First-principles data

Formula & Symmetry & Case & Theory & Remark & Result & measured \\
\hline
K2NaCl3 & I4/mmm & -2% biaxial strain in the (001) plane & DFT (PBE) & - & m$_{e}$* 0.45 m_0 & - \\
VZrCN & R3m & - & SevenNet-0 (machine-learned potential) & without LO-TO splitting & highest-frequency Γ mode without LO–TO splitting 557 1/cm & - \\
19H-SiC & P3m1 & +1% biaxial strain parallel to (10$\bar{1}$0) & DFT (PBE) & - & m$_{e}$* 0.40 m_0 & unstrained SiC (α, wurtzite, P63mc): electron mass = 0.6 m_e \\
Pb2Si3C5 & R3m & - & DFT (PBEsol) & - & volumetric mass density 7.035 g/cm^3; avg. NN distance r$_{NN}$ 1.968 Å; lattice parameter a 3.318 Å; c lattice constant 41.50 Å; average distance from the Pb site to its 4 nearest neighbors 2.179 Å & - \\